DFT results

Calculations on a surface Hf atom (bonded to 3 O and 4 F, and to N of the adsorbate; 2.6 Å below the adsorbate-free surface's top heavy atom) beside intact adsorbed SiMe2(NMe2)2 on amorphous HfO2 with 6.7 F atoms/nm² (surface coverage 0.84 nm⁻²) with r2SCAN ΔSCF on r2SCAN+rVV10 geometries (remark: its lab check passed, but had no case like this; one small patch, and a learned potential made the glass; the surface is metastable, as it has a lower form; less sure for a transition metal in a compound) yield a core-level Hf 4f7/2 binding-energy shift (relative to the substrate's own line) of 0.82 eV, an initial-state part of the Hf 4f7/2 shift (relative to the substrate's own line) of 0.74 eV and a final-state (screening) part of the Hf 4f7/2 shift (relative to the substrate's own line) of 0.08 eV.